## a (100) superlattice of anatase TiO2 and SnO2, 1 and 1 cation planes in turn, stress-free
HSE06 on r²SCAN+rVV10 geometries results
remark: not checked against measurements
energy relative to 0.5 anatase TiO2 + 0.5 rutile SnO2: 184.2 meV per formula unit